Calculated properties

substrate-free HfO2 film 4 cation layers thick, cut parallel to the (010) plane of the monoclinic P21/c crystal, bare by one-shot HSE06 on r2SCAN+rVV10 orbitals and geometries (remark: not checked against measurements; it may have no barrier to the lower form; only metastable; the k-mesh can miss a band edge) -> ionization energy averaged over both surfaces 8.55 eV, electron affinity averaged over both surfaces 3.25 eV, theoretical band gap (counting any surface states) 5.30 eV
isolated slab with 6 metal-atom layers built from bulk ferroelectric Pca21 ZrO2 in the (001) orientation, polar axis c, with 2 H2O taken up on each face and 1 × (H⁺ taken off on the positive face and H⁺ added on the negative face) per 27 Å² cell by HSE06 on r2SCAN+rVV10 geometries (remark: not checked against measurements; sensitive to the arrangement of H; the k-mesh can miss a band edge) -> ionization potential of the positively poled surface 6.79 eV, ionisation potential at the negatively polarised face 6.15 eV, E_ea (positively polarised face) 1.40 eV, E_vac − E_CBM at the negative polar face 0.77 eV, theoretical band gap (counting any surface states) 5.38 eV